DFT results

Compound  Space group  System  Method  Remark  Result
a-HfO2-coated a-SiO2 (model structure 2)  -  mean line of the regular O atoms inside the amorphous SiO2 in a stack  PBEsol on HSE06 geometries  one small model of the interface  standard deviation over atoms of the initial-state O 1s shift 0.15 eV
gas-phase dissociative ionization e⁻ + Hmmp → CH3OCH2C(CH3)2⁺ + OH + 2 e⁻  -  parent molecule: 1-methoxy-2-methyl-2-propanol  B2GP-PLYP-D3(BJ)//ωB97X-D3(BJ)  this method's mean absolute error is over its lab check's limit  thermochemical threshold energy at 0 K 10.65 eV
Al8Mo3 intermetallic  C2/m, monoclinic  point defect Mo_Al, Al sublattice 4i, first neighbor Mo, first-neighbor distance 2.55 Å, cell choice β = 101°  PBEsol + dilute-defect thermodynamics  not checked against measurements  effective formation energy at low temperature (stoichiometric crystal) 2.03 eV
gaseous tetraethoxotitanium (Ti(OEt)4)  -  C atom (bonded to 3 H and C; one of 4 alike), isolated molecule  r2SCAN+rVV10  -  bond length C-H 1.09 Å; bond length C-C 1.52 Å
amorphous In-Ga-Zn-O (In:Ga:Zn = 4:1:1)  -  O atom (bonded to 3 In and 1 Zn at 1.86 to 2.36 Å), pristine, quenched model 2  LAK on r2SCAN geometries  such values missed their lab check; a learned potential made the glass  quadrupole coupling C_Q of ¹⁷O 1.38 MHz
ruthenium–lanthanum neutral-atom pair in isolation  -  state: lowest found, energy reference: free atoms  scalar-relativistic PBE0  not checked against measurements  interaction energy (0.35 Å apart) 9106.1 eV; interaction energy (0.4 Å apart) 6297.6 eV; interaction energy (0.45 Å apart) 4538.5 eV; interaction energy (0.5 Å apart) 3350.1 eV; interaction energy (0.6 Å apart) 1879.6 eV; interaction energy (0.7 Å apart) 1080.8 eV
cleavage of the Si–Si bond in the Si cluster model Si(OH)F2-SiH3 by aqueous F⁻  -  3 additional explicit H₂O, etchant at 1 mol L⁻¹, associative reaction path  LC-ωPBE-D3(BJ)/SMD//B3LYP-D4  this method missed its lab check  Gibbs energy of the reactant complex relative to the separated reactants (25 °C) 15.7 kJ/mol; Gibbs energy of the first intermediate relative to the separated reactants (adduct, 25 °C) -3.7 kJ/mol; Gibbs energy of the second transition state relative to the separated reactants (Si-Si breaks, 25 °C) 87.3 kJ/mol; Gibbs energy of the second intermediate relative to the separated reactants (with the bond broken and a new group on the center, 25 °C) 69.0 kJ/mol; Gibbs energy of the third transition state relative to the separated reactants (2 H transfers, 25 °C) 70.8 kJ/mol; Gibbs energy of the product complex relative to the separated reactants (25 °C) -107.1 kJ/mol
Ti-doped antipolar orthorhombic Pbca ZrO2 with 6.25% of the cation sites occupied by Ti  -  epitaxially strained to the (111) plane of the polar phase at -1% biaxial strain, in its own lowest-energy orientation, single Zr30Ti2O64 SQS  LDA  not checked against measurements  shortest edge of the pseudocubic cell 4.955 Å; middle edge of the pseudocubic cell 4.999 Å; longest edge of the pseudocubic cell 5.177 Å
α-quartz SiO2(0001) with 9.7 geminal silanols per nm²  -  Cl atom (bonded to Al; one of 3 alike) of intact adsorbed AlCl3, coverage 0.70 per nm²  PBEsol ΔSCF on r2SCAN+rVV10 geometries  not checked against measurements  core-level Cl 2p3/2 binding-energy shift (relative to Cl bonded to Al in gaseous AlCl3) -1.70 eV
hydroxylated monoclinic HfO2(001), with 7.6 bridging OH per nm²  -  reaction O-H* + O-MoO2Cl* → (O)2MoO2* + HCl (later ligand exchange; following O-H* + MoO2Cl2 → O-MoO2Cl* + HCl; the grafted Mo is bonded to two O and one OH of the surface), 1.06 nm² cell  HSE06-D3(BJ)//r2SCAN+rVV10  not checked against measurements  reaction energy (to the separated products) 1.73 eV; reaction energy (to the separated products, at the best site found) 1.28 eV
single Pb atom on freestanding graphene containing a V6 pore (one missing hexagon)  -  TS for passing through the sheet  r2SCAN+rVV10  -  distance from the sheet's mid-plane 0.00 Å; Bader charge of Pb 0.98 e; Hirshfeld moment of Pb 0.00 μB; net spin moment 0 μB; shortest Pb-C distance 2.35 Å; deformation energy of the sheet 0.16 eV
chlorine–rhodium neutral-atom pair in isolation  -  state: lowest found, energy reference: free atoms  scalar-relativistic ωB97M-V  not checked against measurements  interaction energy (0.25 Å apart) 8191.2 eV; interaction energy (0.3 Å apart) 5431.7 eV; interaction energy (0.35 Å apart) 3771.7 eV; interaction energy (0.4 Å apart) 2626.3 eV; interaction energy (0.45 Å apart) 1878.3 eV; interaction energy (0.5 Å apart) 1381.0 eV
a shorted capacitor of polar (Pca21) Hf0.5Zr0.5O2 (001) between W(110) electrodes  -  8 cation planes thick, ordered alloy, bcc W strained to fit the film, abrupt single-domain model, polarization counted from cubic fluorite, with La in place of all the outermost cations and 1/2 O removed for each outermost cation at its top interface, polarized toward the top interface, planes counted from the interface that the polarization points away from  r2SCAN+rVV10  not checked against measurements  mean cation Bader charge in cation plane 1 2.44 e; mean cation Bader charge in cation plane 2 2.67 e; mean cation Bader charge in cation plane 3 2.67 e; mean cation Bader charge in cation plane 4 2.67 e; mean cation Bader charge in cation plane 5 2.67 e; mean cation Bader charge in cation plane 6 2.67 e
adsorbate-free NiSi(010) (space group Pnma, shortest lattice parameter b)  -  etch step SF6(g) → 2 F (each on 1 Si) + SF4 (on 1 Ni), where the SF4 is held only through its F, with no bond from its S to the surface (SF6 breaking its S-F bond), 1.13 nm^2 surface supercell  rev-vdW-DF2//r2SCAN+rVV10  not checked against measurements; the surface is metastable, as it has a lower form  adsorption energy before reaction (negative if bound) -0.19 eV; reaction energy (from the separated reactants to the product) -5.04 eV
gas-phase elimination of an atomic oxygen anion from TeOCl2⁻ to leave TeCl2  -  -  ωB97M-V//ωB97X-D3(BJ)  not checked against measurements  dissociation energy at 0 K 4.83 eV
aqueous equilibrium [WO3(OH)]⁻ + Cl⁻ + H2O + H⁺ ⇌ [WO2Cl(OH)2(H2O)]⁻  -  -  DLPNO-CCSD(T)/CBS//B3LYP-D4 plus ωB97M-V/SMD solvation with no outer waters and a literature proton hydration energy  not checked against measurements, and ωB97M-V/SMD's mean absolute error on binding constants is 8.1 log units  log10 of the equilibrium constant at 25 °C 5.7
pristine (0001) facet of Co  -  ordered monolayer of the sulfonic acid C8H18O3S (R-SO3H → RSO3* + ½ H2, R = octyl), molecules packed at 3.81 per nm², 1 to a cell  rev-vdW-DF2  -  number of gauche bonds in the tails 0 per cell; mean number of bonds to the surface 2 per molecule; mean bond length from the molecule's O to the surface's Co 2.00 Å
Ba-doped polar orthorhombic ZrO2 (Pca2₁) with Ba on 3.12% of cation sites and charge-compensating vacancies on 1.56% of O sites  -  epitaxially strained to the (001) plane of the polar phase at +1% biaxial strain, in its own lowest-energy orientation, single Zr31BaO63 SQS  HSE06 on r2SCAN+rVV10 geometries  not checked against measurements  theoretical band gap (counting any defect levels) 5.30 eV
homogeneous gas reaction in which RhCl(CO)2 oxidatively adds H2 to afford RhH2Cl(CO)2  -  -  PW6B95-D3(BJ)//ωB97X-D3(BJ)  the same calculation in ωB97M-V missed its lab check on transition metals' reaction enthalpies; a species has a lower, rearranged form  reaction enthalpy at 298 K -19.1 kJ/mol
TaN(001)/m-HfO2(001)/TaN(001) MIM structure  -  Ta atom (bonded to 5 N at 2.06 to 2.51 Å and 1 O at 2.13 Å; in the electrode's outer plane) in a stack  PBEsol ΔSCF on r2SCAN geometries  atoms' shifts narrowly missed their lab check; one small model of the interface; the stack has a lower, rebuilt form  difference of the Ta 4f binding energy from that of gaseous TaF5 (the solid's counted from the Fermi level, and the gas's from the vacuum level) -10.96 eV; core-level Ta 4f binding-energy shift (relative to the mean line inside the electrode) 0.54 eV; initial-state part of the Ta 4f shift (relative to the mean line inside the electrode) 0.54 eV; final-state (screening) part of the Ta 4f shift (relative to the mean line inside the electrode) 0.00 eV
amorphous In-Ga-Zn oxide (In:Ga:Zn = 2:2:1)  -  Ga atom (bonded to 4 O at 1.84 to 1.92 Å), defect-free, quenched sample 7  r²SCAN  such values missed their lab check; a learned potential made the glass  quadrupole coupling C_Q of ⁷¹Ga -16.6 MHz; field-gradient asymmetry η 0.80
clean (0001) surface of ruthenium  -  reaction MoO2Cl2 → MoO2Cl2* (between the inhibitors) at a full inhibitor layer of (dimethylamino)trimethylsilane (bound by SiMe3(NMe2) → SiC5H14N* + ½ H2; 1.9 per nm²), cell footprint 1.57 nm², gas pressure set to 10 Pa  transition-state theory on optB88-vdW//r2SCAN+rVV10  not checked against measurements; a lower path may exist; from a constrained structure, not a true saddle; the inhibitors move aside, over an unknown barrier; the top may be a constrained point on the way into the layer; with estimated vibrations  log10 of the rate constant of the reaction from the adsorbed state in s⁻¹ (400 °C) 10.4
Pt (platinum)  Fm-3m, cubic  Zr substituting for Pt at an intrinsic stacking fault (ISF) on (111)  r²SCAN  -  Bader charge of Zr (on the site nearest the fault plane) 1.95 e; distance from Zr to its nearest atom (on the site nearest the fault plane) 2.788 Å; Bader charge of Zr (far from the fault) 1.95 e; distance from Zr to its nearest atom (far from the fault) 2.781 Å; relaxation volume (far from the fault) 4.2 Å³
S-doped InP (F-43m, 6.1×10²⁰ cm⁻³, 3.12% of P sites substituted)  -  neutral dopant repeated periodically, cell clamped at the dopant-free r2SCAN+rVV10 lattice, SO coupling ignored  HSE06 on r2SCAN geometries  this method missed its lab check  rise of the absorption edge (undoped host with as many electrons in rigid bands) 1.084 eV; optical effective mass (undoped host with as many electrons in rigid bands) 0.268 m_e; unscreened plasma energy (undoped host with as many electrons in rigid bands) 1.78 eV